Simulation summary

isolated Bi adatom at a close-packed step edge of Ni(100); RPBE (remark: the same calculation in r2SCAN+rVV10 missed its lab check on metal adatoms); E_ads(step foot) relative to the gas-phase atom (negative = exothermic): -3.796 eV
single iron adatom at an A-type step, with its square microfacet, on Pt(111); PBEsol (remark: the same calculation in r2SCAN+rVV10 missed its lab check on metal adatoms); E_ads(step foot) relative to the gas-phase atom (negative = exothermic): -5.918 eV
single zinc adatom at the B-type step edge, with its triangular microfacet, on hafnium (0001); PBEsol (remark: the same calculation in r2SCAN+rVV10 missed its lab check on metal adatoms); E_ads(step foot) relative to the gas-phase atom (negative = exothermic): -2.249 eV
isolated Bi adatom at a close-packed step edge of V(110); PBEsol (remark: the same calculation in r2SCAN+rVV10 missed its lab check on metal adatoms; the adatom is metastable, as it's lower once it enters or rearranges the surface); E_ads(step foot) relative to the gas-phase atom (negative = exothermic): -5.128 eV
a single Ta adatom at an A step (with a square microfacet) of Os(0001); PBEsol (remark: the same calculation in r2SCAN+rVV10 missed its lab check on metal adatoms); E_ads(step foot) relative to the gas-phase atom (negative = exothermic): -10.054 eV
single rhodium adatom at an A-type step, with its square microfacet, on Pd(111); r2SCAN+rVV10 (remark: this method missed its lab check on metal adatoms; the adatom is metastable, as it's lower once it enters or rearranges the surface; the slab's magnetism may be an artefact); E_ads(step foot) relative to the gas-phase atom (negative = exothermic): -4.772 eV
single copper adatom at the B-type step edge, with its triangular microfacet, on zinc (0001); RPBE (remark: the same calculation in r2SCAN+rVV10 missed its lab check on metal adatoms); E_ads(step foot) relative to the gas-phase atom (negative = exothermic): -2.618 eV
a single Ti adatom at a close-packed step of fcc Co(100); r2SCAN+rVV10 (remark: this method missed its lab check on metal adatoms); E_ads(step foot) relative to the gas-phase atom (negative = exothermic): -5.250 eV